{"compound": "Al4As3Sb", "space_group": "Amm2", "method": "PBEsol", "bulk modulus [GPa]": 66}
{"compound": "Cd2Mg2S3Te", "space_group": "Pmmm", "method": "r²SCAN", "density of states within about 0.2 eV of the Fermi level [states/eV per atom]": 0.057}